Computed values

formula	space group	system	theory	remark	result
intermediate IM2 in the attack of HBr on In(OH)2(H2O)-AsH2 (a molecular model of InAs) leading to In–As cleavage in water	-	3 further explicit waters, etchant at 1 mol/L, its parts already together, a path on which the metal first binds the new group; at this point: with the bond whole and a new group other than water on the metal	ωB97M-V/SMD//B3LYP-D4	-	In-As Wiberg bond order (bond to the leaving group) 0.46; intrinsic atomic orbital charge on the leaving As 0.28 e
fluorinated anatase TiO2(101), with 5.2 terminal F and 5.2 bridging F per nm²	-	surface Ti atom (bonded to 2 F and 4 O, and to N of the adsorbate; 1.3 Å below the adsorbate-free surface's top heavy atom) beside intact adsorbed pyridine, surface coverage 0.86 nm⁻²	r2SCAN ΔSCF on r2SCAN+rVV10 geometries	its lab check passed, but had no case like this; less sure for a transition metal in a compound	initial-state part of the Ti 2p3/2 shift (relative to the substrate's own line) 0.35 eV
a-SiC:H (42 at.% H, Si40C44H60)	-	reaction Si-C + HBr → Si-Br + H-C of one molecule with one Si-C bond, low-product bond of 1.89 Å, the attacked Si in 4-fold C coordination, the leaving C linked to 1 H and 3 Si at 84°, 113° and 116° to the bond	transition-state theory on r2SCAN+rVV10	not checked against measurements; the glass is a bond-switching model; no tunnelling or back reaction	log10 of the prefactor in s⁻¹ (including the zero-point term, 900 °C) 13.0
InSb (F-43m) with Si replacing 1.56% of the In atoms (2.3×10²⁰ cm⁻³)	-	non-SOC calculation, ordered array of charge-neutral dopants, undoped r2SCAN+rVV10 cell parameters	LAK on r2SCAN geometries	the same calculation in HSE06 missed its lab check	rise of the absorption edge (undoped host with as many electrons in rigid bands) 0.809 eV; optical effective mass (undoped host with as many electrons in rigid bands) 0.165 m_e; unscreened plasma energy (undoped host with as many electrons in rigid bands) 1.37 eV
Ta2AlC	P63/mmc, #194	interstitial Na diffusion	PBEsol on r2SCAN geometries	not checked against measurements	migration barrier (within the (001) plane) 0.18 eV; upper bound on the migration barrier (in all three dimensions) 8.56 eV; solution energy at the highest saddle (against bulk Na) 4.91 eV
slab model of the orthorhombic Pca21 ZrO2 (011) surface (free-standing, 8 cation layers)	-	polar axis: c, biaxial strain: -1.5%, adsorbates: none	r2SCAN+rVV10	not checked against measurements; it may have no barrier to the lower form; only metastable	effective coordination number in cation layer 7 (counted from the polarization's positive face) 6.3; effective coordination number in cation layer 8 (counted from the polarization's positive face) 5.3
the first transition state in the aqueous cleavage of the Si-Ge bond of SiH2(OH)-GeH3 (a cluster model of SiGe) by HF with H3O⁺	-	3 further explicit waters, etchant at 1 mol/L, its parts already together, associative path; at this point: Si-F forms and H transfer	ωB97M-V/SMD//B3LYP-D4	-	Si-Ge Wiberg bond order (bond to the leaving group) 0.87; intrinsic atomic orbital charge on the central Si 0.99 e; intrinsic atomic orbital charge on the leaving Ge 0.08 e; Si-F Wiberg bond order (forming bond) 0.22
wurtzite GaN	P63mc	Fe on Ga's site next to interstitial Be, charge +2, Cs symmetry, local vibrational mode: the 2nd highest of 5	DFT (r2SCAN)	-	share of the mode's kinetic energy (on the defect's Be) 0.62; share of the mode's kinetic energy (on an N 1.68 Å from the defect's Be, the higher in share of 2 such) 0.11; share of the mode's kinetic energy (on an N 1.68 Å from the defect's Be, the lower in share of 2 such) 0.10; angle of the motion from the c axis (for the defect's Be) 90 degrees
Ge vacancy with added 2 H near the interface of pseudomorphic Si0.5Ge0.5 on Si(001)	-	z = 3.5 Å into Si0.5Ge0.5, with z = 0 at interface 1	hybrid DFT (HSE06)	one site in one model; a nearby site is lower; a lower state of another sort isn't counted; not checked against measurements	binding energy (positive if bound) relative to 2 separate atoms of interstitial H 8.1 Å into the Si0.5Ge0.5 (Fermi level at the VBM of Si0.5Ge0.5) 3.98 eV
non-crystalline In–Ga–Zn oxide with [In]:[Ga]:[Zn] = 3:1:1	-	O atom (neighbours In at 2.11 Å (which has 5 O), In at 2.13 Å (6 O), In at 2.24 Å (5 O), In at 2.45 Å (7 O); 2.63 Å from the defect) at interstitial H (charge -1; as H on metal; nearest metals Zn at 1.6 Å, In at 2.0 Å, In at 2.7 Å, Ga at 3.1 Å and In at 3.4 Å)	LAK on r2SCAN geometries	such values missed their lab check; a learned potential made the glass; usually not the lowest form at this charge	quadrupole coupling C_Q of ¹⁷O 2.84 MHz; field-gradient asymmetry η 0.77
Si(100)-(2×1), with one OH and one H on each dimer, and every OH on the same side of the row	-	reaction O-H* + O-AlMe(OiPr)* → (O)2Al(OiPr)* + CH4 (later ligand exchange; following O-H* + AlMe2(OiPr) → O-AlMe(OiPr)* + CH4; the grafted Al is bonded to one O and one OH of the surface), 1.18 nm² cell	transition-state theory on HSE06-D3(BJ)//r2SCAN+rVV10	r2SCAN+rVV10 missed its lab check on barriers	log10 of the rate constant of crossing the barrier in s⁻¹ (100 °C) 2.5; log10 of the rate constant of crossing the barrier in s⁻¹ (200 °C) 4.7; log10 of the rate constant of crossing the barrier in s⁻¹ (300 °C) 6.1; log10 of the rate constant of crossing the barrier in s⁻¹ (400 °C) 7.1
hydrogen-terminated germanium (111) with one Ge-H bond per top-layer atom	-	etch step (*Ge)GeH2F + HCl(g) → *GeH + GeH2ClF(g) (HCl breaking the last Ge-Ge back bond), 1.25 nm² surface cell	HSE06-D3(BJ)//r2SCAN+rVV10	its k-points omit Γ, so the gap may be too wide	theoretical gap of the thin slab with its surface states (before the step) 1.82 eV; highest occupied level of the slab (before the step, relative to vacuum) -5.00 eV; lowest unoccupied level of the slab (before the step, relative to vacuum) -3.18 eV; theoretical gap of the thin slab with its surface states (at the transition state) 1.82 eV; theoretical gap of the thin slab with its surface states (after the step, with any gaseous product gone) 1.82 eV; highest occupied level of the slab (after the step, with any gaseous product gone, relative to vacuum) -4.87 eV
amorphous Ga-Zn-O with Ga:Zn = 1:1	-	O atom (bonded to 2 Ga and 1 Zn; 1.60 Å from the defect) at an O vacancy (charge 0; the missing O was bonded to 3 Ga; nearest metals Ga at 1.5 Å, Ga at 1.9 Å, Ga at 2.1 Å, Zn at 3.2 Å and Zn at 3.6 Å)	DFT (r2SCAN)	such values missed their lab check; a learned potential made the glass; includes a lasting rearrangement of the glass	quadrupole coupling C_Q of ¹⁷O 5.55 MHz; field-gradient asymmetry η 0.61
layered hexagonal (held flat) AlN with Ca on 8.33% of the cation sites and Hf on 8.33% of the cation sites	-	clamped to the wurtzite phase's (0001) plane at -3% biaxial strain, one quasi-random Al40Ca4Hf4N48 cell	DFT (r2SCAN)	not checked against measurements	lattice constant a 3.111 Å; lattice constant c 5.016 Å
bare (111)-oriented aluminum surface	-	ordered monolayer of the carboxylic acid C13H23F3O2 (R-COOH → RCOO* + ½ H2, R = 12,12,12-trifluorododecyl)	rev-vdW-DF2	this kind of calculation missed its lab check	packing density with the lowest energy per molecule (out of 3.63, 4.15 and 4.84) 3.63 molecules/nm²
cubic indium monophosphide	F-43m, #216	P-Mg pair (P_In–Mg_In), charge 0, spin 1/2, about C1 symmetry, nucleus: In with 4 P at 2.54 to 2.61 Å, 6.43 Å from the atom with the most spin	r2SCAN on HSE06 geometries	the isotropic part lacks core polarization; in a test radical the isotropic part was over 25% off the all-electron value	isotropic ¹¹⁵In hyperfine coupling a 128 MHz; axial ¹¹⁵In hyperfine coupling b (A∥ = a + 2b) 5.76 MHz
the gas-phase dissociative ionization e⁻ + SnMe3(OSiH3) → SnMe3 + SiH3O⁺ (rearranged) + 2 e⁻	-	-	CCSD(T)//ωB97X-D3(BJ)	not checked against measurements	thermochemical threshold energy at 0 K 10.67 eV
gas-phase dissociative ionization e⁻ + YCl3(NMe3) → YCl2(NMe3)⁺ + Cl + 2 e⁻	-	-	r2SCAN-D4//ωB97X-D3(BJ)	not checked against measurements	thermochemical threshold energy at 0 K 11.05 eV
Hf0.5Zr0.5O2 (polar orthorhombic Pca2₁) doped with Sr on 6.25% of the cation sublattice and charge-balanced by vacancies on 3.12% of O sites	-	in-plane lattice fixed to the polar phase's (111) plane at -2% biaxial strain, most stable orientation of this phase, one Hf15Zr15Sr2O62 special quasirandom structure	r2SCAN+rVV10	-	mean Bader charge of Sr 1.60 e; mean Bader charge of Hf 2.72 e; mean Bader charge of Zr 2.67 e; mean Bader charge of O -1.36 e
amorphous In-Ga-O with In:Ga = 1:2	-	Ga atom (bonded to 4 O; 3.62 Å from the defect) at an O vacancy holding two H (charge 0; as two H on metals; the missing O was bonded to 2 Ga; nearest metals Ga at 1.7 Å, Ga at 1.9 Å, Ga at 2.6 Å, In at 3.4 Å and In at 3.5 Å)	DFT (r2SCAN)	such values missed their lab check; a learned potential made the glass; includes a lasting rearrangement of the glass	quadrupole coupling C_Q of ⁷¹Ga 19.9 MHz; field-gradient asymmetry η 0.38
isolated Hf adatom at the A-type step (square microfacet) of Pd(111)	-	-	transition-state theory on PBEsol	the same calculation in r2SCAN+rVV10 missed its lab check on barriers; the adatom is metastable, as it's lower once it enters or rearranges the surface; the prefactor is assumed, and may be tenfold off	rate per path of descending the step by exchange (25 °C) 3.8e+08 s⁻¹; rate per path of descending the step by exchange (100 °C) 2.2e+09 s⁻¹; rate per path of descending the step by exchange (250 °C) 1.6e+10 s⁻¹; rate per path of descending the step by exchange (400 °C) 4.9e+10 s⁻¹
bare (111)-oriented silver surface	-	ordered monolayer of the alkyne C12H5F17 (R-C≡CH → RCC* + ½ H2, R = 1H,1H,2H,2H-perfluorodecyl), coverage 3.47 molecules nm⁻², 1 per surface cell	optB88-vdW on rev-vdW-DF2 geometries	not checked against measurements; noisy by about 0.05 eV	work function of the uncoated surface 4.77 eV
the reaction cyclo[CH(SiI3)CHCHCHCH]* → (Cp)* + SiI3* on Si-terminated Mo5Si3(110)	-	-	rev-vdW-DF2	not checked against measurements	reaction energy (each species adsorbed separately) -0.73 eV
β-phase Si3N4 (0001) surface functionalized with NH2 at 6.0 groups/nm² and NH at 6.0 groups/nm²	-	etch step (*N)2(*NH)Si(OH) + H2O(g) + H2O(g) → (*N)(*NH)Si(OH)2 + *NH + H2O(g) (H2O breaking the Si-N back bond (to *N), with a second H2O as the proton's relay), 1.50 nm² surface cell	transition-state theory on r2SCAN+rVV10	this method missed its lab check on barriers; a lower path may exist	log10 of the rate constant of crossing the barrier in s⁻¹ (from the adsorbed state, 25 °C) -23.3; log10 of the rate constant of crossing the barrier in s⁻¹ (from the adsorbed state, 250 °C) -8.4; log10 of the rate constant of crossing the barrier in s⁻¹ (from the adsorbed state, 600 °C) -0.4